First-principles data

When the point defect Pt(Co) in L21 Co2FeAl (1 of 16 replaced) is calculated with HISS (remark: doubtful), the DOS near EF (about ±0.4 eV) is 0.318 states/eV per atom and the spin polarization P close to the Fermi level is -18.96 %. When the neutral point defect H(i) in Ta2Mo [I4/mmm] (27-site supercell) is calculated with OFR2, the DOS near EF (about ±0.4 eV) is 0.873 states/eV per atom. We ran HSE06+D3(BJ) on the point defect Sb(Se) (site 1 of 7) in TaMo3Se7Te [P1] (1 of 14 replaced) and found that its DOS near EF (about ±0.4 eV) is 0.372 states/eV per atom. When the neutral point defect V(Se) in PdBiSe [P3m1] (27-site supercell) is calculated with HSE06, the DOS near EF (about ±0.4 eV) is 0.331 states/eV per atom.